Calculated properties

cubic CaSiO3 perovskite (Pm-3m), Pd substituting for Si, 12.5% Pd
functional: DFT-PBEsol
calculated maximum bandgap in the neighbourhood of the Fermi energy: 2.739 eV
calculated highest occupied to lowest unoccupied eigenvalue gap: 1.374 eV

pentacopper silicide (Cm, no. 8), Ge at the Si position, 1 in 6
functional: DFT (r2SCAN)
substitution energy: 0.45 eV

Mg3Y3IrAgCu (P3, no. 143)
functional: r²SCAN+SOC
average DOS within approximately ±0.4 eV of the Fermi level: 0.708 states/eV per atom

Au3Sb2 (Pbam, no. 55), (010)-oriented surface, 16.8 Å film
functional: MVS
calculated bandgap: 0.00 eV

Hf3TiNb2CoSb2 (Amm2, no. 38)
functional: hybrid DFT (HSE06)
volume: 18.9 Å3/atom

ScZr2In3 (Cmmm, no. 65), Ta at the Sc position, 1 in 6
functional: DFT (r2SCAN)
lattice parameter a: 4.418 angstrom
unit-cell edge length b: 13.31 angstrom
c-axis lattice parameter: 4.446 angstrom
average distance from the impurity site to the 12 nearest atoms: 3.092 angstrom
relative change in volume per atom: -0.847 %

D019 Ti3In, Bi at the In position, 1 in 6
functional: DFT (r2SCAN)
lattice parameter a: 5.912 angstrom
c-axis lattice parameter: 4.775 angstrom
average distance from the impurity site to the 12 nearest atoms: 2.973 angstrom
relative change in volume per atom: 0.492 %

YGa3Al2 (P-3m1), (10-10) surface, 11.7 Å film
functional: DFT-PBEsol
WF: 4.25 eV